rev-vdW-DF2 gives TiF4 on unpassivated, bare Rh(111) (molecularly adsorbed at 1.01 per nm²) (remark: the same calculation in r2SCAN+rVV10 missed its lab check) an adsorption energy (negative if bound) of -0.36 eV.
rev-vdW-DF2//r2SCAN+rVV10 predicts that the reaction RuCl2(CO)2* → RuCl2(CO)2(g) at the added Ru atom (originally bonded to 3 Ru) on Ru(0001) with a single adatom (surface unit cell of 1.57 nm²) (remark: not checked against measurements; a state may be metastable; its electronic state is in doubt) has an energy to desorb the etch product of 4.55 eV.
HSE predicts that tetragonal Sc2BC2 (I4/mmm, tetragonal) (at the r2SCAN equilibrium geometry) has a ρλ along the a axis at constant λ of 21.0 ×10⁻¹⁶ Ω m², a ρ₀λ product along c (constant mean free path approximation) of 11.2 ×10⁻¹⁶ Ω m² and a product of bulk resistivity and electron mean free path ρ0λ (constant λ, conductivity averaged over directions) of 16.3 ×10⁻¹⁶ Ω m².
B3LYP-D4/C-PCM gives the aqueous cleavage of the Si-N bond of Si(NH2)2F-NHSiH3 (a cluster model of silicon nitride) by H3PO4 (2 further explicit waters, etchant at 1 mol/L, associative path) (remark: this method missed its lab check; probably overstates the barrier, as another protonated group would leave first; ωB97M-V's Si-N barriers are far below those from measured etch rates) a Gibbs energy change at 25 °C on going from the structure at the foot of the ωB97M-V barrier to the one at its top of 24.2 kJ mol⁻¹.
CCSD(T)//ωB97X-D3(BJ) predicts that gaseous MoCl (name: molybdenum monochloride) (remark: not checked against measurements) has a first vertical ionization energy of 8.17 eV, a first adiabatic ionization energy of 8.14 eV and a vertical electron affinity of 1.04 eV.
r²SCAN gives a Zn atom (neighbours O at 1.85, 1.90 and 1.93 Å; nearest metal Ga at 3.11 Å; 2.38 Å from the defect) at interstitial H (charge +1; as a hydroxyl; nearest metals Zn at 2.4 Å, Ga at 2.4 Å, In at 2.7 Å, Zn at 3.1 Å and In at 3.1 Å) in amorphous oxide with a metal composition of In:Ga:Zn = 1:3:2 (remark: such values missed their lab check; a learned potential made the glass) a nuclear quadrupole coupling constant C_Q of ⁶⁷Zn of 51.7 MHz and an electric field gradient asymmetry parameter of 0.36.
r2SCAN with half a core hole predicts that an O atom (neighbours Zn at 1.93 Å (which has 5 O), In at 1.99 Å (5 O), In at 2.11 Å (6 O)) in amorphous indium zinc oxide with an atomic In:Zn ratio of 1:1 (no defects, quench #3, broadening = 1 eV, energy calibrated to expt. ZnO peak) (remark: not checked against measurements; a learned potential made the glass) has a cross section at the 1st of 4 maxima in the O K-edge NEXAFS spectrum of 0.83 Mb, an O K-edge absorption cross section at the 2nd of 4 peaks of 1.02 Mb, an O K-edge absorption cross section at the 3rd of 4 peaks of 0.75 Mb and an O K-edge absorption cross section at the 4th of 4 peaks of 0.44 Mb.
HISS predicts that C on O's site in monoclinic HfO2 (P21/c) (on the O site with 3 Hf neighbours at a mean 2.08 Å, net spin 0 μB at charge +2 and 1 μB at charge +1, in a metastable form at charge +2) (remark: one charge is never the lowest (negative U); the spin is unsure; a lower electronic state was found; such barriers missed their lab check, and real ones can be far lower) has a classical barrier for electron capture at charge state +2 (configuration-coordinate diagram) of 0.87 eV and a Marcus activation energy for electron capture by the defect in charge state +2 of 0.73 eV.
r2SCAN+rVV10 predicts that a free-standing (101) slab of tetragonal (P42/nmc) ZrO2 with 5 cation layers (indexed using lattice parameters 3.6, 3.6 and 5.2 Å, applied biaxial strain of -3%, nothing adsorbed) (remark: not checked against measurements; the k-mesh can miss a band edge) has an ionization energy averaged over both surfaces of 7.46 eV, a χ (mean of both faces) of 3.09 eV and a calculated Eg (counting any surface states) of 4.35 eV.
ωB97M(2)//PBE0-D3(BJ) predicts that the gas-phase reaction SiH3(NsBu2) → SiH(NsBu2) + H2 (remark: the same calculation in ωB97M-V missed its lab check) has an enthalpy of activation, ΔH‡, at T = 298 K for one step of 255.0 kJ mol⁻¹.
PBEsol on r2SCAN geometries predicts that vacancy-mediated gold diffusion in cubic TaC (Fm-3m, cubic) (substitutional on the C site, paired with V_C) (remark: the same calculation in r2SCAN missed its lab check) has an activation energy of diffusion at a fixed vacancy concentration of 3.40 eV.
r2SCAN with half a core hole predicts that an O atom (neighbours Ga at 1.89 Å (which has 5 O), Zn at 2.06 Å (5 O), In at 2.10 Å (6 O), In at 2.12 Å (5 O)) in amorphous In-Ga-Zn oxide (In:Ga:Zn = 5:1:3) (defect-free, quenched sample 3, 1 eV broadening, energy scale calibrated to ZnO's measured peak) (remark: such values missed their lab check; a learned potential made the glass) has a photon energy at which the O K-edge absorption cross section first reaches 0.25 Mb of 532.20 eV, a center of gravity of the O K-edge absorption from 528 to 548 eV of 539.24 eV, an oxygen K-edge absorption peak energy (1st of 4 peaks) of 535.1 eV, an O K-edge XAS peak position (peak 2 of 4) of 538.5 eV, an energy of the 3rd of 4 peaks in the O K-edge XAS spectrum of 540.7 eV and an E_peak (O K-edge XAS, peak 4 of 4) of 543.3 eV.
RPBE ΔSCF on r2SCAN+rVV10 geometries predicts that a surface Ir atom (bonded to 9 Ir, and to C of the adsorbate; 1.1 Å below the adsorbate-free surface's top heavy atom) beside reacted GaEt3 (split into C2H5Ga (on Ir and O), C2H5 (on O) and C2H5 (on Ir)) on Ir(111)-(2×2) with 0.25 ML of O in fcc sites (adsorbed at an areal density of 0.98/nm²) (remark: its lab check passed, but had no case like this; other products may be lower) has a binding energy of the Ir 4f7/2 photoemission line (zero at the Fermi level, calibrated using one measured line) of 60.33 eV and an Ir 4f7/2 BE shift from the substrate signal of -0.47 eV.
RPBE//rev-vdW-DF2 predicts that Al(C2H5)3I surface species on an Al3Ti(110) slab with aluminum termination (remark: the same calculation in rev-vdW-DF2 missed its lab check) has an E_form using solid Al and CH4, HI and H2 gases as references of 3.87 eV.
DD-PBE0 gives V_O defect in amorphous InGaZnO4 generated with a cooling rate of 3 K/ps (EF at the CBM, referenced to ½O2) (remark: a learned potential made the glass; not checked against measurements; some of its traps are shallow in r2SCAN, and may ionise in a larger cell) a standard deviation of the formation energy over sites, charge state 0 of 0.42 eV.
transition-state theory on RPBE//r2SCAN+rVV10 gives the etch step (*Si)2SiCl2 → the surface without it + SiCl2(g) (SiCl2 leaving; once the site has reacted with 1 HCl) on Si(111) with one H bonded to every outermost Si atom (surface unit cell of 1.15 nm²) (remark: r2SCAN+rVV10 missed its lab check on barriers; the products lie above the transition state; the saddle may be that of another motion) a log10(k/s⁻¹) for barrier crossing at 25 °C of -16.7, a log10(k/s⁻¹) for barrier crossing at 250 °C of -3.0 and a log10(k/s⁻¹) for barrier crossing at 600 °C of 4.4.
B2GP-PLYP-D3(BJ)//ωB97X-D3(BJ) gives the gas-phase dissociative electron attachment e⁻ + Hmmp → CH3OCH2C(CH3)OH + CH3⁻ (parent molecule: 1-methoxy-2-methyl-2-propanol) (remark: not checked against measurements) a reaction threshold energy from thermochemistry at 0 K of 3.57 eV.
ωB97M-V/C-PCM//B3LYP-D4 gives the reaction in which OH⁻ cleaves the Zr–N bond of ZrF3-NHZr(OH)3, a model fragment of an oxidised zirconium nitride surface, in an aqueous medium (3 extra explicit H2O, [etchant] = 1 M, hydrolysis pathway) (remark: this method missed its lab check; the change with temperature is unreliable; the metal has fewer neighbors than in many solids, so may react far more easily than its film; the metal may hold too few waters; ωB97M-V's barriers on metals are below measured ones; forms with a further bridge, which can be much lower, were left out) a log10(k_Eyring/s⁻¹) per bond at 80 °C with 1 mol/L etchant of 6.3.
CCSD(T)//ωB97X-D3(BJ) gives the gas-phase dissociation WFCl2 → WFCl + Cl (remark: not checked against measurements; includes a large, rough spin-orbit shift; a ground state's spin is unsure) a ΔE_diss(0 K) of 4.15 eV.
r2SCAN-D4//ωB97X-D3(BJ) gives the gas-phase dissociative ionization e⁻ + AlMe2(SiCl3) → AlMe(SiCl3)⁺ + CH3 + 2 e⁻ (remark: not checked against measurements) a reaction threshold energy from thermochemistry at 0 K of 9.95 eV.
r2SCAN+rVV10 predicts that the band of the Si-H stretch of SiH bonded to two C and Si (one mode per cell) at the reacting site before the step C2H2(g) → C2H2* (at the two atoms of one dimer (bare Si and bare Si)) on otherwise H-covered 3C-SiC(001)-2×1 (1.5 nm² supercell) has a harmonic frequency ω of 2214 cm-1, a Morse estimate of the anharmonic vibrational wave number of 2135 cm-1 and a harmonic freq. (deuterated, H → D) of 1592 cm-1.
r²SCAN predicts that monoclinic P21/c HfO2 co-doped with Lu (3.12%) and Nb (3.12%) on the cation sublattice (unstressed, disorder represented by a single Hf30LuNbO64 quasirandom cell) has a mean static dielectric constant at fixed strain of 18.0, a smallest principal component of the clamped static dielectric tensor of 14.8, an intermediate principal static κ at fixed strain of 18.8 and a maximum principal value of the clamped static dielectric tensor (constant strain) of 20.6.
B3LYP-D4/C-PCM gives the first intermediate in the aqueous cleavage of the Si-O bond of Si(OH)F2-OSiH3 (a cluster model of SiO2) by H3PO4 with H3O⁺ (3 further explicit waters, etchant at 1 mol/L, its parts already together, associative path; at this point: adduct) a Si–O_LG distance (LG: leaving group) of 1.661 Å.
rev-vdW-DF2 gives an adlayer of atomic C on Si-terminated NbSi2(10-12) (1.53 nm² cell) a work function Φ at 0.7 nm⁻² of 4.89 eV and a mean Bader charge per adsorbate at 0.7 per nm² of -2.29 e.
PBE0-D3(BJ)/SMD//B3LYP-D4 with 12 explicit outer waters predicts that the aqueous equilibrium [Ce(H2O)9]⁴⁺ + C2H3O2⁻ ⇌ [Ce(C2H4O2)(OH)(H2O)7]³⁺ + H2O (ligand, in any protonation state: acetate) (remark: the same calculation in ωB97M-V/SMD missed its lab check; the method's mean absolute error on like measurements is 2.2 log units) has a log10 of the association constant at 25 °C of 6.7.
PBEsol ΔSCF on r2SCAN+rVV10 geometries gives a Mo atom (in C6H6Mo; bonded to 6 C, and to O and 3 Mo of the surface) of reacted Mo(C6H6)2 (split into C6H6Mo (on Mo and O) and C6H6 (with no bond to the surface)) on p(2×1)-O/Mo(110) (0.5 ML, threefold hollow) (adsorbed at an areal density of 0.89/nm²) (remark: not checked against measurements; other products may be lower; less sure for a transition metal in a compound) a ΔBE(Mo 3d5/2) vs. Mo bonded to 12 C in gas-phase Mo(C6H6)2, after adding the work function Φ of the adsorbate-free surface of 0.17 eV.
rev-vdW-DF2//r2SCAN+rVV10 predicts that the etch step (*O)3Si(OCH3) + HF(g) + H2O(g) → (*O)3SiF + CH3OH(g) + H2O(g) (HF replacing OCH3, with H2O as the proton's relay) on α-cristobalite SiO2(101) with 4.9 single silanols per nm² (1.63 nm² cell) (remark: r2SCAN+rVV10 missed its lab check on barriers) has a forward barrier from the adsorbed state of 1.17 eV, a transition-state energy minus the sum of the isolated reactant energies of -0.15 eV, a reverse activation energy relative to the adsorbed products of 0.96 eV and a largest forward energy span between any two states of the reaction profile, including desorption of 1.20 eV.
HSE gives oxygen interstitial (O_i) in a-In-Ga-Zn-O with In:Ga:Zn = 3:1:2 (site forming a peroxide in charge state 0, one O bonded to Zn (2.16 Å) and two In (2.21 and 2.40 Å), the other to two In (2.12 and 2.25 Å)) (remark: a learned potential made the glass; not checked against measurements, and a related check on crystals missed; a single hole may be bound too weakly; one site in one model; includes a lasting rearrangement of the glass) a U_eff of -0.77 eV.
detailed balance with unit sticking on r2SCAN+rVV10//rev-vdW-DF2 gives SiH2(CH3)2/Co(0001) (remark: the same calculation in rev-vdW-DF2 missed its lab check on binding energies; some starts fell apart, so it may be short-lived) a log10(k_des/s⁻¹) at 200 °C of 11.6, a log10(k_des/s⁻¹) at 300 °C of 12.1 and a log10(k_des/s⁻¹) at 400 °C of 12.4.
PBEsol ΔSCF on r2SCAN+rVV10 geometries gives a C atom (bonded to 3 H and C; one of 3 alike) of intact adsorbed (2,4-dimethylpentadienyl)(ethylcyclopentadienyl)ruthenium on bare (110)-oriented tungsten surface (adsorbed at an areal density of 0.88/nm²) (remark: not checked against measurements; partly dissociated, with a bond stretched by over 18%) a core-level C 1s binding-energy shift (relative to C bonded to 3 H and C in gaseous Ru(EtCp)(dmpd), 1.50 Å from its heavy neighbour, after adding the adsorbate-free surface's work function) of -0.35 eV.
r2SCAN-D4//ωB97X-D3(BJ) predicts that the gas-phase dissociative ionization e⁻ + ZnMe(OCH2CF3) → ZnMe + OCH2CF3⁺ (rearranged) + 2 e⁻ (remark: not checked against measurements) has a reaction threshold energy from thermochemistry at 0 K of 11.77 eV.
RPA+rSE@PBEsol//r2SCAN+rVV10 predicts that SiCl4 on a GaN(0001) slab with NH2 on three out of four top Ga atoms and NH3 on the others (molecularly adsorbed at 0.95 per nm²) (remark: not checked against measurements; the slab has an unscreened polarization field; at best metastable, as a reacted form is lower in r2SCAN+rVV10) has an adsorption energy (negative if bound) of -0.36 eV.